First-principles data

gas-phase dissociative ionization e⁻ + W(NtBu)(NMe2)2 → W(NtBu)(NMe2)⁺ + NMe2 + 2 e⁻
functional: ωB97M-V//ωB97X-D3(BJ)
remark: not checked against measurements; a ground state's spin is unsure; spin-contaminated
thermochemical threshold at 0 K: 10.23 eV

gas-phase reaction RuI4 → RuI3 + I
functional: ωB97M(2)//PBE0-D3(BJ)
remark: not checked against measurements
enthalpy of bond dissociation at 298 K: 200.1 kJ/mol

the gas-phase reaction Mo(CO)5(SMe2) → Mo(CO)5 + Me2S
functional: PBE0-D3(BJ)
interatomic distance from molybdenum to the sulfur atom of the leaving ligand in the reactant: 2.556 Å
sum of Wiberg-Mayer bond orders to the leaving ligand: 0.35
inverse compliance constant of the breaking bond: 97 N/m
Bader fragment charge of the leaving ligand before dissociation: 0.10 e
vertical bond dissociation energy, electronic energy only: 149 kJ/mol

surface reaction Ni(TMEDA)Cl2(ads) + Al(C2H5)3(ads) → Ni(TMEDA)Cl(ads) + Al(C2H5)3Cl(ads) on NiAl(110) with Al/Ni termination, tmeda: tetramethylethylenediamine
functional: RPBE//rev-vdW-DF2
remark: only an estimate, as no saddle converged; further bonds break past the saddle
activation energy relative to the separately adsorbed reactants: 0.57 eV

dissociative ionization of gaseous Si(O)HBr into SiOBr + H⁺ + 2 e⁻ by electron impact
functional: r2SCAN-D4//ωB97X-D3(BJ)
remark: not checked against measurements
thermochemical threshold at 0 K: 16.90 eV

CH4* → CH3* + H* on the Si-terminated C54-TiSi2(111) surface
functional: harmonic transition-state theory on r2SCAN+rVV10//rev-vdW-DF2
remark: the same calculation in rev-vdW-DF2 missed its lab check on barriers
base-10 logarithm of the forward reaction rate constant in s⁻¹ at 200 °C: -4.4
base-10 logarithm of the forward reaction rate constant in s⁻¹ at 300 °C: -2.0
base-10 logarithm of the forward reaction rate constant in s⁻¹ at 400 °C: -0.3
log10 of the reverse rate constant in s⁻¹ at 300 °C, per site at unit coverages: 1.1
log10 of the reaction probability per gas-surface collision at 300 °C: -13.4

anatase TiO2 in I41/amd, Ca on Ti's site
functional: DD-RSH-CAM
zero-phonon line for electron capture in charge state -1: 2.70 eV
reorganisation energy λ for electron capture by a centre of charge -1: 1.75 eV
average phonon energy for electron capture in charge state -1: 55 meV
lower limit of the Huang-Rhys parameter for electron capture at q = -1: 31.6
classical activation energy for non-radiative electron capture by a centre of charge -1: 0.13 eV
PL peak position for radiative electron capture by the -1 charge state: 0.96 eV

an O vacancy with 2 N in place of 2 O beside it near the interface of amorphous Al2O3 on amorphous InGaZnO4, 0.2 Å into the amorphous InGaZnO4 from interface 1
functional: DFT-HSE06
remark: one site in one model; this method missed its lab check
isotropic HFCC (69Ga) of the atom with the largest spin population, charge state -1: 1262.4 MHz

HBr on 1 ML OH-capped 4H-SiC(0001) (one OH atop each top Si), 1.02 intact molecules per nm²
functional: HSE06-D3//r2SCAN+rVV10
remark: not checked against measurements; an idealized termination
E_ad (negative values indicate attraction to the surface): -0.32 eV

Ta(NtBu)(NMe2)3 adsorbed on α-cristobalite SiO2(101) with 4.9 single silanols per nm², 0.61 intact molecules per nm²
functional: r2SCAN+rVV10
remark: this method missed its lab check; at best metastable, as a reacted form is lower in r2SCAN+rVV10
E_ad (negative values indicate attraction to the surface): -1.18 eV

a-InGaZnO4 at a low density of 5.53 g/cm³, In atom (bonded to 6 O; 3.98 Å from the defect) at interstitial H (charge -1; as H on metal; nearest metals Zn at 1.6 Å, Zn at 1.7 Å, Zn at 2.9 Å, Zn at 3.1 Å and In at 3.3 Å)
functional: LAK on r2SCAN geometries
remark: such values missed their lab check, which had only other elements; a learned potential made the glass; usually not the lowest form at this charge
¹¹⁵In quadrupole coupling C_Q (eQV_zz/h): -287 MHz

gas-phase dissociative ionization e⁻ + Ru(allyl)(CO) → Ru(allyl) + CO⁺ + 2 e⁻
functional: r2SCAN-D4//ωB97X-D3(BJ)
remark: not checked against measurements
thermochemical threshold at 0 K: 16.38 eV